compound & space group & system & method & remark & result \\
\hline
barium nickel oxide (BaNi4O8) & R-3m & silicon dopant on an oxygen site (Si_O) (site 1 of 2), substituted fraction x = 1/16 & DFT (PBEsol) & doubtful & density of states within about 0.4 eV of the Fermi level 0.442 states/eV per atom; spin polarisation near the Fermi level 21.94 %; net spin moment of the cell 4.144 μB; largest spin moment on one atom 1.115 μB \\
Pt2S2Te4Zr & P3m1 & neutral tellurium-on-zirconium antisite (Te_Zr), 36 atoms/cell & rev-vdW-DF2 & - & density of states within about 0.4 eV of the Fermi level 0.431 states/eV per atom \\
intermetallic Mg4AuZn3 & R-3m & - & AM05 & - & density of states within about 0.4 eV of the Fermi level 0.301 states/eV per atom \\
intermetallic Y3Ru3Zn8 & C2/m & neutral interstitial ruthenium (Ru_i), 28 atoms/cell & optB88-vdW & - & density of states within about 0.4 eV of the Fermi level 0.597 states/eV per atom \\
copper cadmium zinc oxide (CuCdZn2O4) & P3m1 & - & DFT (r2SCAN) & - & density of states within about 0.4 eV of the Fermi level 0.242 states/eV per atom; spin polarisation near the Fermi level -74.02 %; largest spin moment on one atom 0.633 μB \\
GaSe4Ta4Te4 & F-43m & aluminum dopant on a gallium site (Al_Ga), substituted fraction x = 1/4 & hybrid DFT (HSE06) & - & density of states within about 0.4 eV of the Fermi level 0.520 states/eV per atom \\
manganese copper germanide (Mn3Cu4Ge2) & P-62m & silicon dopant on a germanium site (Si_Ge), substituted fraction x = 1/6 & DFT (r2SCAN) & - & density of states within about 0.4 eV of the Fermi level 0.331 states/eV per atom; spin polarisation near the Fermi level -16.59 %; net spin moment of the cell 31.86 μB; largest spin moment on one atom 3.712 μB \\
rock-salt NbC & Fm-3m & S substituting for C, 1 in 27 & MS-B86bl & - & density of states within about 0.4 eV of the Fermi level 0.364 states/eV per atom \\
iron aluminum silicide (Fe2AlSi) & Pm-3m & neutral aluminum monovacancy (V_Al) (8-fold site), 32 atoms/cell & DFT (PBEsol) & - & density of states within about 0.4 eV of the Fermi level 0.809 states/eV per atom; spin polarisation near the Fermi level -39.97 %; net spin moment of the cell 6.493 μB; largest spin moment on one atom 0.740 μB \\
InSn2Sb3 & I4/mmm & S substituting for Sb (next to 1 In and 5 Sn), 1 in 15 & hybrid DFT (HSE06) & doubtful & density of states within about 0.4 eV of the Fermi level 0.408 states/eV per atom \\
intermetallic HfTa & Pm-3m & - & HISS & - & density of states within about 0.4 eV of the Fermi level 1.417 states/eV per atom; energy of mixing from Ta and Hf in the Im-3m structure 180.7 meV/atom \\
cubic As3Yb4 & - & lutetium dopant on an ytterbium site (Lu_Yb), substituted fraction x = 1/16 & DFT (PBEsol) & - & density of states within about 0.4 eV of the Fermi level 0.530 states/eV per atom \\